CdHgZn5Se7 (R3m, #160); r2SCAN meta-GGA; computed band-gap energy 0.77 eV